DFT results

Crystal & Space group & Theory & Result & experimental value \\
\hline
cubic perovskite TlMnCl3 & Pm-3m & r²SCAN & largest atomic moment 4.37 μB; magnetisation 0.00 T; lead of parallel spins over the best other order -74 meV per magnetic atom & TlMnCl3 (phase not stated): ordered moment = 4.7 μB (for Mn, 77 K) \\
orthorhombic ordered PSe₀.₅S₀.₅ & Ama2 & r2SCAN+D4 & formation energy -0.1 eV/atom & - \\